Calculated properties

Ti4 Zn3 (space group #191) by r2SCAN -> reflectance at a wavelength of 450 nm 49 %, reflectance at a wavelength of 550 nm 57 %, reflectance at a wavelength of 633 nm 58 %, reflectance at a wavelength of 650 nm 57 %
C1 Cu1 Mn1 Sc2 (space group #123) by r2SCAN -> reflectance at a wavelength of 450 nm 41 %, reflectance at a wavelength of 550 nm 41 %, reflectance at a wavelength of 633 nm 40 %, reflectance at a wavelength of 650 nm 42 %
ErPdCu4 (space group F-43m) by r2SCAN -> reflectance at a wavelength of 450 nm 57 %, reflectance at a wavelength of 550 nm 48 %, reflectance at a wavelength of 633 nm 52 %, reflectance at a wavelength of 650 nm 51 %
In2 Sc1 Zr1 (space group #123) by r2SCAN -> reflectance at a wavelength of 450 nm 48 %, reflectance at a wavelength of 550 nm 47 %, reflectance at a wavelength of 633 nm 47 %, reflectance at a wavelength of 650 nm 47 %
Ba2 Cu1 N1 Rh1 (space group #123) by r2SCAN+rVV10 -> reflectance at a wavelength of 450 nm 48 %, reflectance at a wavelength of 550 nm 47 %, reflectance at a wavelength of 633 nm 48 %, reflectance at a wavelength of 650 nm 48 %
Cr1 W3 (space group #225) by r2SCAN -> reflectance at a wavelength of 450 nm 59 %, reflectance at a wavelength of 550 nm 56 %, reflectance at a wavelength of 633 nm 54 %, reflectance at a wavelength of 650 nm 54 %
Cu1 La1 Si1 (space group #109) by r2SCAN -> reflectance at a wavelength of 450 nm 42 %, reflectance at a wavelength of 550 nm 45 %, reflectance at a wavelength of 633 nm 45 %, reflectance at a wavelength of 650 nm 45 %
La1 Pd1 Sn3 (space group #65) by r2SCAN -> reflectance at a wavelength of 450 nm 51 %, reflectance at a wavelength of 550 nm 53 %, reflectance at a wavelength of 633 nm 56 %, reflectance at a wavelength of 650 nm 57 %
LaYPd4Sn2 (space group P-6m2) by r2SCAN -> reflectance at a wavelength of 450 nm 36 %, reflectance at a wavelength of 550 nm 28 %, reflectance at a wavelength of 633 nm 44 %, reflectance at a wavelength of 650 nm 51 %
alpha-MgPd3 (space group I4/mmm) by r2SCAN -> reflectance at a wavelength of 450 nm 59 %, reflectance at a wavelength of 550 nm 61 %, reflectance at a wavelength of 633 nm 63 %, reflectance at a wavelength of 650 nm 63 %
B4 Rh4 Sc1 (space group #137) by r2SCAN -> reflectance at a wavelength of 450 nm 54 %, reflectance at a wavelength of 550 nm 52 %, reflectance at a wavelength of 633 nm 51 %, reflectance at a wavelength of 650 nm 51 %
Ti3Fe2Ga3 (space group P-62m) by r2SCAN -> reflectance at a wavelength of 450 nm 52 %, reflectance at a wavelength of 550 nm 53 %, reflectance at a wavelength of 633 nm 57 %, reflectance at a wavelength of 650 nm 58 %